DFT-LDA gives CaRuCoAs2 in I-4m2 a formation energy of -0.6 eV per atom. DFT (r2SCAN) predicts that orthorhombic Pd2Sc in Fddd, orthorhombic has a formation energy of -0.9 eV per atom. DFT-LDA gives tetragonal ZnPdZr2 in P4/mmm, tetragonal a formation energy of -0.5 eV per atom. SevenNet-0 (machine-learned potential) predicts that orthorhombic MoTi in Amm2, orthorhombic has a formation energy of -0.3 eV per atom. DFT (r2SCAN) predicts that TiZnRhGa in I-4m2 has a formation energy of -0.6 eV per atom. DFT-LDA predicts that orthorhombic W6MoTa in Cmmm, orthorhombic (remark: doubtful: it includes the strain energy of another functional's geometry) has a formation energy of 0.0 eV per atom. hybrid DFT (HSE06) predicts that monoclinic Lu2YK3Te6 in C2/m, monoclinic has a formation energy of -1.6 eV per atom. vdW-DF-cx predicts that tetragonal Cu5ZnPt2 in I4/mmm, tetragonal (remark: doubtful: it includes the strain energy of another functional's geometry) has a formation energy of -0.2 eV per atom.